HSE06 run on ordered In0.5Ga0.5Se0.25Te0.75 in Fmm2, under biaxial strain of +3% in the (100) plane, other dimensions fixed finished: calculated direct gap E_g,dir = 1.216 eV
HSE06@PBE run on YLuAl2O6 in P-3m1, +3.6% axial strain along [0001] at fixed cross-section finished: calculated direct gap E_g,dir = 5.521 eV
PBEsol run on beta-silicon nitride, initialized in the P63 phase finished: calculated direct gap E_g,dir = 4.323 eV [lab value: Si3N4 (γ, spinel, Fd-3m): band gap = 5.05 eV (direct)]
GW (G₀W₀@PBE) run on Hf3SiO8 in Immm finished: calculated direct gap E_g,dir = 4.361 eV
HSE06+D3(BJ) run on ordered MgS0.5Te0.5 in P3m1 finished: calculated direct gap E_g,dir = 2.384 eV
GW (G₀W₀@PBE) run on 3C-silicon carbide in F-43m, pressure: 2.5 GPa finished: calculated direct gap E_g,dir = 5.615 eV [lab value: SiC (3C, F-43m) at ambient pressure: smallest direct gap = 6.0 eV (298 K)]
PBE0@PBE run on CsTlPb2F6 in R3, under biaxial strain of +1% in the (0001) plane, other dimensions fixed finished: calculated direct gap E_g,dir = 5.892 eV
HSE06@PBE run on KLi6BiO6 in R-3m finished: calculated direct gap E_g,dir = 3.026 eV
HSE06 run on P2Te3 in Pnma finished: calculated direct gap E_g,dir = 0.690 eV
PBE+U run on ordered Hf0.25Ti0.75O2 in Cm finished: calculated direct gap E_g,dir = 3.393 eV
r²SCANh run on Sc2AlN3 in Immm, -3% biaxial strain parallel to (001) finished: calculated direct gap E_g,dir = 2.528 eV
LDA run on ordered W0.5Mo0.5O2 in P-6m2 finished: calculated direct gap E_g,dir = 1.250 eV
HSE06 run on ordered Ba0.5Sr0.5Ti0.5Hf0.5O3 in I-4, +2% biaxial strain parallel to (110) finished: calculated direct gap E_g,dir = 4.011 eV
HSE06@PBE run on Rb2Se5 in P212121, in the unit cell of Cs2Se5 finished: calculated direct gap E_g,dir = 1.815 eV
HSE06@PBE run on PbSi4C5 in I-4 finished: calculated direct gap E_g,dir = 3.331 eV
PBE0 run on macedonite (PTO) finished: calculated direct gap E_g,dir = 4.296 eV
PBEsol run on KBiCl4, two-dimensional crystal, in the unit cell of AgBiCl4 finished: calculated direct gap E_g,dir = 3.006 eV
HSE06@PBE run on GeSn2N4 in R3m finished: calculated direct gap E_g,dir = 1.359 eV
GFN1-xTB (tight binding) run on ordered W0.5Mo0.5S2, two-dimensional crystal, uniaxial ΔL/L_0 = +1.5% along the in-plane direction orthogonal to a shortest lattice vector finished: calculated direct gap E_g,dir = 1.674 eV
HSE06@PBE run on sphalerite (zinc sulphide), -1% biaxial strain parallel to (001) finished: calculated direct gap E_g,dir = 3.423 eV [lab value: unstrained ZnS (zincblende, F-43m): band gap = 3.8 eV (direct)]
LDA run on wurtzite GaN in P63mc, +4.5% biaxial strain in the (0001) plane, other dimensions held finished: calculated direct gap E_g,dir = 1.327 eV [lab value: unstrained GaN (hexagonal, P63mc): band gap = 3.4 eV]
r²SCAN+rVV10 run on AlBN2 in P3m1 finished: calculated direct gap E_g,dir = 3.316 eV
PBE0@PBE run on Bi3AsSe6, two-dimensional crystal, uniaxial strain of +4.8% parallel to the shortest primitive vector finished: calculated direct gap E_g,dir = 2.083 eV
HSE06@PBE run on Pb2ZrSnO6 in Pmm2 finished: calculated direct gap E_g,dir = 3.480 eV